DFT results

Task: estimate the PBEsol on r²SCAN+rVV10 geometries result for a shorted capacitor of tetragonal (P4mm) PbTiO3 (001) between Pt(001) electrodes (17 cation planes thick, ending in TiO2, at -2% biaxial strain, fcc Pt strained to fit the film, abrupt single-domain model) (remark: the same calculation in r2SCAN+rVV10 missed its lab check; includes any change in the interface's bonding).
Answer: ΔφBn on switching P from pointing toward the electrode to pointing away from it -0.24 eV

Q: What does TASK on r²SCAN+rVV10 geometries give for a TiC(001)/P4mm-BaTiO3(001)/TiC(001) capacitor under short-circuit boundary conditions (17 cation planes thick, ending in TiO2, rock-salt TiC strained to fit the film, abrupt single-domain model) (remark: the same calculation in r2SCAN+rVV10 missed its lab check; the electrode is strained by up to 8.2%; carriers spilled into the film in r2SCAN+rVV10, so barriers and fields reflect a pinned band edge, not the interface; includes any change in the interface's bonding)?
A: The ΔφBn on switching P from pointing toward the electrode to pointing away from it is 0.90 eV.

Q: What does spin-polarized r²SCAN+rVV10 on geometries relaxed without spin give for a wurtzite-phase Al0.67Sc0.33N(0001) layer between two platinum (111) contacts held at the same potential (8 cation planes thick, ordered alloy with zigzag chains of the rarer cation, fcc Pt strained to fit the film, abrupt single-domain model, with 1/3 N added for each outermost cation at its top interface, at the top electrode) (remark: the same calculation in r2SCAN+rVV10 missed its lab check; includes any change in the interface's bonding)?
A: The ΔφBn on switching P from pointing toward the electrode to pointing away from it is 0.09 eV.

Task: estimate the PBEsol with a finer k-mesh on r²SCAN+rVV10 geometries result for the IrAl(110)/w-AlN(0001)/IrAl(110) heterostructure under short-circuit boundary conditions (monodomain ferroelectric 8 cation layers thick, CsCl-type IrAl constrained to its in-plane lattice, abrupt interfaces) (remark: the same calculation in r2SCAN+rVV10 missed its lab check; the electrode is strained by up to 5.8%; sensitive to the k-mesh; includes any change in the interface's bonding).
Answer: ΔφBn on switching P from pointing toward the electrode to pointing away from it 0.05 eV

Task: estimate the RPBE on r²SCAN+rVV10 geometries result for a wurtzite ZnO(0001) film sandwiched between N-terminated TaN(111) electrodes under short-circuit conditions (monodomain ferroelectric 8 cation layers thick, rocksalt-structured TaN strained to be commensurate with it, sharp interfaces) (remark: the same calculation in r2SCAN+rVV10 missed its lab check; an electrode reconstructed; sensitive to the k-mesh; carriers spilled into the film in r2SCAN+rVV10, so barriers and fields reflect a pinned band edge, not the interface; includes any change in the interface's bonding).
Answer: ΔφBn on switching P from pointing toward the electrode to pointing away from it -0.65 eV

Q: What does RPBE on r²SCAN+rVV10 geometries give for a metal-ferroelectric-metal stack of (001)-oriented P4mm BaTiO3 and Pt(001) electrodes at zero bias (monodomain ferroelectric of 17 cation planes with TiO2 terminations, biaxially strained by -3%, fcc platinum epitaxially strained to it, atomically sharp interfaces) (remark: the same calculation in r2SCAN+rVV10 missed its lab check; a band edge is near the Fermi level in r2SCAN+rVV10, so carriers may spill into the film; includes any change in the interface's bonding)?
A: The ΔφBn on switching P from pointing toward the electrode to pointing away from it is 0.61 eV.

Task: estimate the PBEsol on r²SCAN+rVV10 geometries result for a short-circuited metal-ferroelectric-metal capacitor of P4mm PbTiO3(001) with SrO-terminated SrRuO3(001) as the metal (17 cation planes thick, ending in TiO2, cubic perovskite SrRuO3 strained to fit the film, abrupt single-domain model, with Hf in place of all the outermost cations at its top interface, at the top electrode) (remark: the same calculation in r2SCAN+rVV10 missed its lab check; sensitive to spin; a band edge is near the Fermi level in r2SCAN+rVV10, so carriers may spill into the film; carriers spilled into the film in r2SCAN+rVV10, so barriers and fields reflect a pinned band edge, not the interface; includes any change in the interface's bonding).
Answer: ΔφBn on switching P from pointing toward the electrode to pointing away from it 0.84 eV

Task: estimate the r²SCAN+rVV10 result for a BaTiO3(001) thin-film capacitor (polar tetragonal P4mm phase) with Co-terminated CoAl(001) electrodes at zero bias (short circuit) (TiO2-terminated film of 17 cation planes, CoAl electrodes (CsCl structure) coherently strained to the film, sharp interfaces, monodomain) (remark: this method missed its lab check; carriers spilled into the film in r2SCAN+rVV10, so barriers and fields reflect a pinned band edge, not the interface; includes any change in the interface's bonding).
Answer: ΔφBn on switching P from pointing toward the electrode to pointing away from it 0.60 eV, electron barrier for polarization away from the electrode minus that for polarization toward it, with the difference scaled to a thick film 0.75 eV and effective screening length λ_eff 0.096 angstrom